Calculated properties

When amorphous Al-doped HfO2 (10 cation % Al) is calculated with r2SCAN+rVV10 (remark: a learned potential made the glass), the density d is 8.97 g/cm3.
When a-La24.7Y18.7O39.6N17 is calculated with r2SCAN+rVV10 (remark: a learned potential made the glass), the volumetric mass density is 5.698 g/cm3, the E-modulus is 72.567 GPa, the ⟨CN_cation⟩ is 5.563, the avg. bond length is 2.398 Å and the per-atom formation energy is -2.951 eV/atom.
We ran r2SCAN+rVV10 on a-Al-Ti-La-O (cation ratio Al:Ti:La = 73:22:5) (remark: a learned potential made the glass) and found that its volumetric mass density is 3.512 g/cm3, its E-modulus is 128.867 GPa, its ⟨CN_cation⟩ is 4.926, its avg. bond length is 1.893 Å and its per-atom formation energy is -3.265 eV/atom.
When a-GeSe4 is calculated with r2SCAN+rVV10 (remark: a learned potential made the glass), the density d is 4.14 g/cm3.
We ran r2SCAN+rVV10 on a-Ti-La-Te-O (cation ratio Ti:La:Te = 23:6:71) (remark: a learned potential made the glass) and found that its volumetric mass density is 5.177 g/cm3, its E-modulus is 50.647 GPa, its ⟨CN_cation⟩ is 4.567, its avg. bond length is 2.001 Å and its per-atom formation energy is -1.759 eV/atom.
We ran r2SCAN+rVV10 on amorphous As11Ge5Se84 (remark: a learned potential made the glass) and found that its density d is 4.28 g/cm3.
We ran r2SCAN+rVV10 on a-Si-Zr-P-O (cation ratio Si:Zr:P = 71:23:6) (remark: a learned potential made the glass; the cells have voids) and found that its density d is 2.83 g/cm3.
When amorphous Ge47S53 is calculated with r2SCAN+rVV10 (remark: a learned potential made the glass), the density d is 3.50 g/cm3.
We ran r2SCAN+rVV10 on amorphous arsenic-antimony-selenium (25 at.% As, 14 at.% Sb and 61 at.% Se) (remark: a learned potential made the glass) and found that its density d is 4.67 g/cm3.
We ran r2SCAN+rVV10 on a-Ta-Ga-Pb-O (cation ratio Ta:Ga:Pb = 55:27:18) (remark: a learned potential made the glass) and found that its volumetric mass density is 7.305 g/cm3, its E-modulus is 77.938 GPa, its ⟨CN_cation⟩ is 5.459, its avg. bond length is 2.072 Å and its per-atom formation energy is -2.589 eV/atom.
When amorphous Ge46In6Se48 is calculated with r2SCAN+rVV10 (remark: a learned potential made the glass), the density d is 4.93 g/cm3.
We ran r2SCAN+rVV10 on a-(La0.76Sc0.24)2O3 (remark: a learned potential made the glass) and found that its volumetric mass density is 5.861 g/cm3, its E-modulus is 85.381 GPa, its ⟨CN_cation⟩ is 6.250, its avg. bond length is 2.382 Å and its per-atom formation energy is -3.693 eV/atom.